| crystal | space group | system | method | remark | result |
|---|---|---|---|---|---|
| ordered Sn₀.₅Ge₀.₅Se₀.₅Te₀.₅ (010) surface | Cm, No. 8 | 4.2 Å thick film | PBEsol | - | IP 4.56 eV |
| ordered Ta₀.₅Nb₀.₅SiC₂ | P3m1, No. 156 | Ga incorporated on the Si sublattice (Ga_Si) (site 1 of 2), 1 out of 8 | WC | doubtful: it includes the strain energy of another functional's geometry | substitutional energy 0.78 eV |
| ordered Sn₀.₁Ge₀.₉ | R3m, No. 160 | Ga incorporated on the Sn sublattice (Ga_Sn), 1 out of 4 | GFN1-xTB (tight binding) | - | DOS near E_F (about ±0.4 eV) 0.109 states/eV per atom |
| gamma-MoC | P-6m2 | (11-20) surface, 5.8 Å film | PET-OMat-S (machine-learned potential) | - | surface energy γ 3.40 J/m² |